Simulation summary

Si(110) covered with hydrogen except at the reacting site, band of the Si-H stretch of SiH bonded to Ge and two Si (one mode per cell) at the reacting site before the step SiH2Cl2(g) → SiHCl2* + H* (at two bonded surface atoms (bare Ge and bare Ge)), 1.3 nm² cell
functional: rev-vdW-DF2
remark: not checked against measurements
IR intensity per cell from the dynamic dipole normal to the surface: 7.9 km/mol

low-cristobalite SiO2(101) (single-silanol coverage: 4.9 nm⁻²), band of the antisymmetric deformation of CH3 bonded to O (mixed with the antisymmetric deformation of CH3 bonded to C; 2 modes per cell) at the reacting site after the step O-H* + Hf(MeCp)2Me(OMe) → O-Hf(MeCp)2(OMe)* + CH4, 1.6 nm² cell
functional: r2SCAN+rVV10
remark: not checked against measurements; the product may have lower forms
IR intensity per cell from the dynamic dipole normal to the surface: 6.0 km/mol